First-principles data

r2SCAN meta-GGA predicts that FeNiB2 [Pmc21, no. 26] ((1,1) superlattice) (remark: doubtful: the average over energy may be far from the value at the Fermi level itself, and can even change the other way) has a density of states within about 0.4 eV of the Fermi level of 0.354 states/eV per atom.

r2SCAN meta-GGA gives Sn2Pb2Se2TeS [P4/mmm, no. 123] ((3,3) superlattice) a formation energy of -0.46 eV per atom.

DFT (PBEsol) predicts that CoIrNi2Cu4 [Pm, no. 6] ((1,1) superlattice) has a calculated band gap of 0.00 eV.

EAM (force field) gives TiWCo4Al2 [P4/mmm, no. 123] ((2,2) superlattice) a volume of 13.8 Å³ per atom.